Simulation summary

PBEsol predicts that wurtzite CdS (-2% strain applied along the [11-20] axis) has an energy relative to the unstrained cell of 1.702 meV/atom and a uniaxial stress, positive in tension of -1.005 GPa. MACE-MPA-0 (machine-learned potential) gives ordered MnTe0.75Se0.25 in R-3m (+1.5% strain applied along the [0001] axis) an energy relative to the unstrained cell of 0.945 meV/atom and a uniaxial stress, positive in tension of 0.875 GPa.